DFT results

Calculations on monoclinic Gd2Mo3O12 with r2SCAN meta-GGA yield a crystal density of 5.64 g/cc, a decomposition energy (negative if stable) of -20 meV per atom and an atomization energy per atom of 6.17 eV/atom. As measured, Gd2Mo3O12 (phase not stated) has a density of 4.6 g/cm³.

With r2SCAN meta-GGA, we obtain for Sc2O3 in Pbcn (no spin) a ΔEf of -3.79 eV/atom. In the lab, Sc2O3 (Ia-3) shows a formation enthalpy of -455.6 kcal/mol (298 K).

Calculations on Cu2Fe2WS5 in P2/c, No. 13 with a learned potential, on a structure that the potential relaxed and DFT didn't yield a volume after relaxation with a machine-learning interatomic potential instead of DFT of 18.37 A^3/atom, a MLIP formation energy (MLIP-relaxed structure, no DFT relaxation) of -0.368 eV/atom and a ML-potential decomposition energy (negative if stable, structure relaxed by the potential and not by DFT) of 174 meV per atom.

With r2SCAN+DMFT at 600 K with a fixed double counting, paramagnetic, we obtain for NbVMn4 in F-43m (double counting: fixed, bands: r2scan, kelvin: 600) a DMFT-calculated electronic gap of the paramagnet of 0.0 eV, a largest screened local moment along one axis from paramagnetic DMFT of 0.66 μ_B and a maximum DMFT instantaneous local moment √⟨m_z²⟩ of 2.14 μ_B.

Calculations on Cs8MnGa7O16(OH)4 in P1, No. 1 with r2SCAN+rVV10 yield a ΔEf of -1.84 eV/atom.

With r2SCAN meta-GGA, we obtain for VRu2B in P2_1/m, No. 11 a volume per atom of 11.3 A^3/atom.

Calculations on Li6Mn9Rh7O32 in R-3m, No. 166 with r2SCAN+U yield a ΔEf of -1.69 eV/atom.

Calculations on Ga2Si2O7 in P-1, No. 2 with r2SCAN meta-GGA yield a crystal density of 4.22 g/cc and an atomization energy per atom of 5.74 eV/atom.